formula & space group & system & method & mean atomic volume [A^3/atom] \\
\hline
ScTc$_4$Zr & P6$_3$mc & - & r2SCAN & 16.9 \\
WAl2C2 & P63/mmc & - & HSE06 & 11.6 \\
Sb$_2$SnTe$_4$ & R$\bar{3}$m & - & r2SCAN+rVV10 & 32.5 \\
HfNTa & P3m1 & - & PBEsol & 14.1 \\
Mg3TiO4 & I4/mmm & - & r2SCAN+U & 9.8 \\
N$_6$Sc$_5$Zr & C2/m & - & r2SCAN & 11.5 \\
As$_4$Cd$_4$Si & P2$_1$ & non-spin-polarized & r2SCAN+rVV10 & 24.4 \\
AgBiC$_2$O$_6$ & R3m & - & rev-vdW-DF2 & 12.0 \\